DFT results

Task: estimate the r2SCAN meta-GGA result for diffusion of the interstitial B along the Σ3 (112)[1-10] symmetric tilt grain boundary in L12 Al3Sc (remark: not checked against measurements).
Answer: segregation energy from the same defect in bulk Al3Sc (negative if bound) -1.20 eV

Q: What does r2SCAN meta-GGA give for diffusion of the pair of substitutional S and a vacancy on Al sites along the coincidence interface of Al3Sc(111) with Ru(0001) (3:13 lattice match, 16.1° rotation, strains of 2.7% and 2.7% in Ru) (remark: this method missed its lab check; an idealized interface)?
A: The segregation energy from the same defect in bulk Al3Sc (negative if bound) is -1.10 eV.